Holes in rhombohedral Nb4SnBa6O18 (No. 166) was studied in HSE06+SOC, where its Seebeck coefficient at 900 K (doping 1e+18 per cm³) equals 829 μV/K, its Seebeck coefficient at 900 K (doping 1e+19 per cm³) equals 630 μV/K, its Seebeck coefficient at 900 K (doping 1e+20 per cm³) equals 432 μV/K and its Seebeck coefficient at 900 K (doping 1e+21 per cm³) equals 234 μV/K.